Simulation summary

Formula	Space group	Theory	Bulk modulus [GPa]	measured
cubic Cr (elemental chromium)	Im-3m, #229	BEEF-vdW	156	bulk modulus = 160 GPa (bcc)
cubic potassium metatantalate	-	LAK	210	bulk modulus = 230 GPa
ZnSO4·7H2O	P212121	vdW-DF-cx	28	-
GdPdBi	F-43m	r2SCANh	86	-